Simulation summary

SnTeS₄ (space group Pmn2₁), 2D form, 4-layer stack; rVV10; calculated VBM–CBM gap 0.53 eV
chalcopyrite MgSiP2 (space group I-42d), Zr substituting for Mg, 1 in 10; r2SCAN; substitutional energy 1.38 eV